{"formula": "amorphous InGaZnO4 of low density (5.24 g/cm³)", "case": "Zn atom (bonded to 4 O; 3.40 Å from the defect) (the lower in coupling of 2 such) at interstitial H (charge -1; as a hydroxyl; nearest metals Zn at 2.4 Å, Zn at 2.4 Å, Ga at 2.7 Å, In at 3.0 Å and Zn at 3.4 Å)", "xc": "HSE06 on r2SCAN geometries", "remark": "such values missed their lab check; a learned potential made the glass; metals trap two of the electrons, and in HSE06 such forms are almost never as stable as charge +1; includes a lasting rearrangement of the glass", "C_Q (e²qQ/h) of ⁶⁷Zn [MHz]": -35.4}
{"formula": "a-InZnO (In:Zn = 1:3)", "case": "Zn atom (bonded to 5 O; 2.70 Å from the defect) at interstitial H (charge +1; as a hydroxyl; nearest metals Zn at 2.5 Å, Zn at 2.5 Å, Zn at 2.6 Å, Zn at 2.6 Å and Zn at 2.6 Å)", "xc": "LAK on r2SCAN geometries", "remark": "such values missed their lab check; a learned potential made the glass; includes a lasting rearrangement of the glass", "C_Q (e²qQ/h) of ⁶⁷Zn [MHz]": -16.7}
{"formula": "amorphous phase of In-Ga-Zn-O with 1:1:4 cation stoichiometry", "case": "Zn atom (bonded to 4 O at 1.94 to 2.01 Å), defect-free, melt-quenched sample 2", "xc": "HSE06 on r2SCAN geometries", "remark": "such values missed their lab check; a learned potential made the glass; the sign means little, as η is near 1", "C_Q (e²qQ/h) of ⁶⁷Zn [MHz]": -15.0}
{"formula": "amorphous phase of In-Ga-Zn-O with 3:1:2 cation stoichiometry", "case": "Zn atom (bonded to 4 O at 1.93 to 1.98 Å), defect-free, melt-quenched sample 6", "xc": "r2SCAN with semicore states", "remark": "such values missed their lab check; a learned potential made the glass; the sign means little, as η is near 1", "C_Q (e²qQ/h) of ⁶⁷Zn [MHz]": -21.4}
{"formula": "amorphous In-Ga-Zn oxide (In:Ga:Zn = 2:1:1)", "case": "Zn atom (bonded to 5 O; 2.48 Å from the defect) at interstitial H (charge -1; as a hydroxyl; nearest metals Zn at 2.5 Å, Zn at 2.6 Å, Ga at 2.7 Å, In at 2.8 Å and Ga at 3.0 Å)", "xc": "HSE06 on r2SCAN geometries", "remark": "such values missed their lab check; a learned potential made the glass; the structure isn't a minimum in HSE06; metals trap two of the electrons, and in HSE06 such forms are almost never as stable as charge +1; includes a lasting rearrangement of the glass", "C_Q (e²qQ/h) of ⁶⁷Zn [MHz]": -26.0}
{"formula": "amorphous phase of In-Ga-Zn-O with 1:3:6 cation stoichiometry", "case": "Zn atom (bonded to 6 O at 2.00 to 2.48 Å), defect-free, melt-quenched sample 4", "xc": "HSE06 on r2SCAN geometries", "remark": "such values missed their lab check; a learned potential made the glass", "C_Q (e²qQ/h) of ⁶⁷Zn [MHz]": -17.4}
{"formula": "amorphous In-Ga-Zn oxide (In:Ga:Zn = 1:3:2)", "case": "Zn atom (bonded to 5 O; 3.60 Å from the defect) at an O vacancy holding one H (charge -1; as H on metal; the missing O was bonded to 2 Ga and 1 Zn; nearest metals Zn at 1.2 Å, Ga at 1.8 Å, Ga at 2.2 Å, Zn at 3.1 Å and Zn at 3.6 Å)", "xc": "r2SCAN", "remark": "such values missed their lab check; a learned potential made the glass; metals trap two of the electrons, and in HSE06 such forms are almost never as stable as charge +1; includes a lasting rearrangement of the glass; the sign means little, as η is near 1", "C_Q (e²qQ/h) of ⁶⁷Zn [MHz]": -13.7, "quadrupolar asymmetry parameter η_Q": 0.98}
{"formula": "amorphous phase of In-Ga-Zn-O with 3:1:1 cation stoichiometry", "case": "Zn atom (bonded to 4 O; 2.89 Å from the defect) at an O vacancy (charge +2; the missing O was bonded to 2 In and 1 Zn; nearest metals In at 2.6 Å, In at 2.6 Å, Zn at 2.9 Å, Ga at 3.1 Å and In at 3.5 Å)", "xc": "HSE06 on r2SCAN geometries", "remark": "such values missed their lab check; a learned potential made the glass; includes a lasting rearrangement of the glass", "C_Q (e²qQ/h) of ⁶⁷Zn [MHz]": -20.7}
{"formula": "amorphous phase of In-Ga-Zn-O with 1:1:2 cation stoichiometry", "case": "Zn atom (bonded to 3 O; 3.35 Å from the defect) at an O vacancy (charge +2; the missing O was bonded to 1 In, 1 Ga and 2 Zn; nearest metals Zn at 2.4 Å, Zn at 2.4 Å, Ga at 2.6 Å, Zn at 3.3 Å and Ga at 3.4 Å)", "xc": "HSE06 on r2SCAN geometries", "remark": "such values missed their lab check; a learned potential made the glass; includes a lasting rearrangement of the glass", "C_Q (e²qQ/h) of ⁶⁷Zn [MHz]": 48.7}